Simulation summary

r2SCAN+rVV10//rev-vdW-DF2 predicts that the decomposition step of surface-bound cyclic CH2CH2CH2CH2CH2CH2 to cyclic CH2CH2CH2CH2CH2CH plus adsorbed H on Ru(0001) (remark: the same calculation in rev-vdW-DF2 missed its lab check) has a reaction barrier measured from the adsorbed reactant of 0.65 eV and an Ea,app (from the gas-phase reactant) of -0.25 eV.

rev-vdW-DF2 gives the ligand detachment step Mo(CH3C(O)CC(CH3)O)(CH3COCHCOCH3)* → Mo(CH3COCHCOCH3)* + CH3C(O)CC(CH3)O* on Mo(110) (acac: acetylacetonate) (remark: this method missed its lab check; the barrier may be too low, as DFT didn't follow the whole path; the barrier may be far too high, as the path may not begin at the reactant's lowest pose; DFT didn't follow the whole path) a reaction barrier measured from the adsorbed reactant of 1.70 eV.